When thermal ALD of TiSi2 on Si-terminated C49-TiSi2(021) (axes a < c < b) from Ti(CH3)2Cp2, then SiH2Cl2 (doses: 10 Pa for 2 s then 100 Pa for 10 s, with 5 s purges) is calculated with a mean-field microkinetic model on optB88-vdW//rev-vdW-DF2 (worse than guessing on published processes) (remark: this model missed its lab check; the model has no sink for the precursor's carbon, so any that stays limits growth; some by-products' volatility is assumed; no growth of TiSi2, with solid C favoured; that may be false, as this functional puts deposition too far uphill), the net areal density of Si atoms added per cycle at 100 °C is 0.00 atoms/nm², the net areal density of Ti atoms added per cycle at 100 °C is 0.00 atoms/nm², the net areal density of Si atoms added per cycle at 200 °C is -0.0078 atoms/nm², the net areal density of Ti atoms added per cycle at 200 °C is 0.00 atoms/nm², the net areal density of Si atoms added per cycle at 400 °C is 0.00 atoms/nm² and the net areal density of Ti atoms added per cycle at 400 °C is 0.00 atoms/nm². When thermal ALD of ZrSi2 on Si-terminated ZrSi2(021) (axes c < a < b) from Zr(CH3)2Cp2, then SiHCl3, then H2 (doses: 10 Pa for 2 s then 100 Pa for 10 s then 100 Pa for 10 s, with 5 s purges) is calculated with a mean-field microkinetic model on rev-vdW-DF2 (worse than guessing on published processes) (remark: this model missed its lab check; the model has no sink for the precursor's carbon, so any that stays limits growth; some by-products' volatility is assumed; saturation is unsure, as dense layers rebuild the surface; no growth of ZrSi2, with solid SiC favoured; that may be false, as this functional puts deposition too far uphill), the net areal density of Si atoms added per cycle at 100 °C is 0.00 atoms/nm² and the net areal density of Zr atoms added per cycle at 100 °C is 0.00 atoms/nm². We ran a mean-field microkinetic model on RPBE//rev-vdW-DF2 (worse than guessing on published processes) on thermal ALD of Ti5Si3 on Si/Ti-terminated Ti5Si3(0001) from Ti(N(CH3)2)2Cl2, then SiH2I2 (doses: 10 Pa for 2 s then 100 Pa for 10 s, with 5 s purges) (remark: this model missed its lab check; growth from the precursor alone may be false; the model has no sink for the precursor's carbon, so any that stays limits growth; some by-products' volatility is assumed; etching; that may be false, as this functional puts deposition too far uphill; the amount may depend on the film's assumed reach; etching may be this functional's error) and found that its net areal density of Si atoms added per cycle at 300 °C is -4.9 atoms/nm² and its net areal density of Ti atoms added per cycle at 300 °C is -8.1 atoms/nm².